{"compound": "TiTaMo2", "space_group": "#63", "system": "(110) facet, 10.3 Å film", "method": "DFT-HSE06", "density of states within about 0.2 eV of the Fermi level [states/eV per atom]": 0.889}
{"compound": "Ba2PtAs2", "space_group": "#12", "method": "vdW-DF3-opt1", "density of states within about 0.2 eV of the Fermi level [states/eV per atom]": 0.433}
{"compound": "CaIrO3", "space_group": "R-3", "system": "(0001) surface, 19.4 Å film", "method": "DFT-r2SCAN", "density of states within about 0.2 eV of the Fermi level [states/eV per atom]": 0.254, "spin polarisation near the Fermi level [%]": -90.95, "largest spin moment on one atom [μB]": 0.548}
{"compound": "TaCo2Al5", "space_group": "#139", "method": "HSE03", "density of states within about 0.2 eV of the Fermi level [states/eV per atom]": 0.114}
{"compound": "Zr3Ni2Si4", "space_group": "#12", "system": "(010) facet, 7.8 Å film", "method": "r²SCAN+rVV10", "density of states within about 0.2 eV of the Fermi level [states/eV per atom]": 0.446}
{"compound": "Ta3Mo2Rh", "space_group": "#65", "system": "(010) facet, 20.1 Å film", "method": "DFT-r2SCAN", "density of states within about 0.2 eV of the Fermi level [states/eV per atom]": 0.646}
{"compound": "BaRuIrGe2", "space_group": "#119", "system": "(100) facet, 12.8 Å film", "method": "DFT-PBEsol", "density of states within about 0.2 eV of the Fermi level [states/eV per atom]": 0.574}
{"compound": "Y3RhNi", "space_group": "#11", "system": "(010) facet, 7.9 Å film", "method": "DFT-HSE06", "density of states within about 0.2 eV of the Fermi level [states/eV per atom]": 0.637}
{"compound": "Zr3Pt2AuAl3", "space_group": "#189", "system": "(10-10) facet, 5.9 Å film", "method": "HSE12s", "density of states within about 0.2 eV of the Fermi level [states/eV per atom]": 0.458}
{"compound": "PdCo2Ge2", "space_group": "#127", "method": "DFT (LDA)", "density of states within about 0.2 eV of the Fermi level [states/eV per atom]": 0.583}
{"compound": "Si4C", "space_group": "#141", "system": "(101) facet, 10.4 Å film", "method": "DFT (LDA)", "density of states within about 0.2 eV of the Fermi level [states/eV per atom]": 0.270}
{"compound": "CoNbGe2", "space_group": "#129", "system": "(100) facet, 9.2 Å film", "method": "DFT-PBEsol", "density of states within about 0.2 eV of the Fermi level [states/eV per atom]": 0.654}
{"compound": "CaZr5N6", "system": "slab model of the (010) surface, about 15 Å thick ({110} on the underlying cubic axes), with As for the outermost N", "method": "MS-B86bl", "density of states within about 0.2 eV of the Fermi level [states/eV per atom]": 0.362}
{"compound": "Pt2PdTe6", "space_group": "#162", "system": "(11-20) facet, 10.5 Å film", "method": "optB86b-vdW", "density of states within about 0.2 eV of the Fermi level [states/eV per atom]": 0.509}
{"compound": "MnRu5Al4", "space_group": "P4/mmm", "system": "(110) surface, 6.3 Å film", "method": "DFT-r2SCAN", "density of states within about 0.2 eV of the Fermi level [states/eV per atom]": 0.818, "spin polarisation near the Fermi level [%]": -8.03, "largest spin moment on one atom [μB]": 3.531}
{"compound": "Na2TcI6", "space_group": "R-3", "system": "sheet, 3 layers", "method": "DFT-HSE06", "density of states within about 0.2 eV of the Fermi level [states/eV per atom]": 0.781}